With PBEsol, we obtain for tetragonal Nb2Sn (No. 139) a density of states within about 0.2 eV of the Fermi level of 0.502 states/eV per atom, a mean Fermi velocity of 4.465 10⁵ m/s, a shear modulus (Hill average) of 85.40 GPa, a Young's modulus (Hill average) of 218.7 GPa, an elastic constant C11 of 249.5 GPa and an elastic constant C12 of 129.2 GPa.
Calculations on substitutional H on the O site in zircon-type O4SiZr (1 in 24) with HSE06 yield a lattice constant a of 6.622 Å, a lattice constant c of 6.014 Å, a mean distance from the doped site to its nearest neighbour of 1.469 Å and a change in volume per atom of 0.927 %.
With WC, we obtain for substitutional Sn on the In site in trigonal Ag2In3La3Rh (No. 157) (1 in 9) (remark: doubtful: it includes the strain energy of another functional's geometry) a substitution energy of -0.48 eV.
With HSEsol, we obtain for neutral antisite Sr on the Ta sublattice in 6H-Ba3O9SrTa2 (30-atom cell) (remark: doubtful: the cell, or its vacuum, may be too small for this result) a calculated widest gap near the Fermi level of 2.376 eV and a calculated gap between filled and empty levels of 1.515 eV.